First-principles data

compound  system  theory  remark  nuclear quadrupole coupling constant C_Q of ⁷¹Ga [MHz]  ηQ
low-density a-InGaZnO4 (ρ = 5.24 g/cm³)  Ga atom (with a share of the trapped electrons; neighbours O at 1.87, 1.88 and 1.92 Å; nearest metal Ga at 2.57 Å; 1.5 Å from the defect) at an O vacancy (charge 0; the missing O was bonded to 2 Ga and 2 Zn; nearest metals Ga at 1.5 Å, Ga at 1.6 Å, Zn at 2.5 Å, Zn at 3.3 Å and Zn at 3.6 Å)  HSE06 on r2SCAN geometries  such values missed their lab check; a learned potential made the glass  21.6  0.70